Computed values

compound & space group & case & functional & remark & result & experimental value \\
\hline
monoclinic Bi1 Se6 Sn5 & No. 12 & (010) surface, film thickness 12.4 Å & DFT-PBEsol & - & surface energy 0.34 J/m² & - \\
B19′ NiTi & - & (001) surface, film thickness 13.9 Å & DFT (LDA) & - & calculated bandgap energy 0.00 eV & bulk NiTi (martensite, P21/m): band gap 0 eV (metallic, no gap) \\
ZrSeTe & P63mc & sheet, 1 layer & rVV10 & - & DOS within ~0.2 eV of E$_F$ 0.274 states/eV per atom & - \\
monoclinic Re2 Si16 Ta9 & No. 5 & middle pair & DFT-r2SCAN & - & DOS within ~0.4 eV of E$_F$ 0.353 states/eV per atom; energy change ΔE on forming the pair from isolated defects -1.003 eV & - \\
Hf4S5Se3 & P3m1 & neutral Se vacancy (site 1 of 3), 36-atom cell & DFT (LDA) & - & total spin moment per cell 0.000 μ_B; maximum atom-resolved spin moment 0.000 μ_B & - \\
tetragonal Co2 Ni1 Pd2 & No. 107 & - & DFT-HSE06 & - & magnetic moment 1.09 μB per atom & - \\
orthorhombic Al1 Mg1 O4 Sc1 & No. 74 & neutral Sc-site vacancy, pure-element reservoirs, 28-atom supercell & DFT (LDA) & doubtful: it includes the strain energy of another functional's geometry & energy of formation 13.99 eV & - \\
orthorhombic Mo3 Nb2 Ta1 & No. 38 & (010) surface, film thickness 6.4 Å & DFT-PBEsol & - & surface energy 3.45 J/m² & - \\
cubic niobium monoxide & No. 221 & P on the O site, 4.17% P-doped & DFT-PBEsol & - & DOS within ~0.4 eV of E$_F$ 0.398 states/eV per atom & - \\
tetragonal Ca2 Hf1 P3 Pt7 & No. 119 & neutral P-on-Pt antisite defect (site 1 of 4), simulation box of 26 atoms & r²SCAN+D3(BJ)-ATM+SOC & - & DOS within ~0.4 eV of E$_F$ 0.401 states/eV per atom & - \\
rhombohedral Ge2 Ni2 Ti1 Zr1 & No. 160 & (11$\bar{2}$0) surface, film thickness 8.1 Å & MACE-MPA-0 (machine-learned potential) & - & surface energy 1.81 J/m² & - \\
tetragonal tribarium silicate & No. 140 & Na on the Ba site (10-fold site), sublattice concentration 1/12 & r²SCAN+D3(BJ)-ATM & - & calculated largest E$_g$ near the Fermi energy 4.407 eV; calculated ε(lowest unoccupied) − ε(highest occupied) 0.000 eV & - \\
cubic Cu1 Ga1 Ir1 Pd1 & No. 216 & - & DFT-HSE06 & - & DOS within ~0.2 eV of E$_F$ 0.252 states/eV per atom; average Fermi velocity 7.611 10⁵ m/s & - \\
orthorhombic Cu4 Hf2 Si4 Ti1 & No. 71 & - & PET-OMAD-S (machine-learned potential) & - & bulk elastic modulus 143 GPa & - \\
orthorhombic Ba2 Lu2 O5 & No. 46 & neutral O-site vacancy (site 3 of 3), simulation box of 36 atoms & DSH & - & calculated largest E$_g$ near the Fermi energy 3.139 eV; calculated ε(lowest unoccupied) − ε(highest occupied) 2.216 eV & - \\
tetragonal Ge2 O1 Sc4 & No. 139 & Sb on the Ge site, sublattice concentration 1/10 & DFT-r2SCAN & - & lattice parameter a 4.152 angstrom; unit-cell edge length c 14.86 angstrom; ⟨d⟩ from the doped site to its 9 NNs 3.039 angstrom; relative variation of the volume per atom 1.110 % & - \\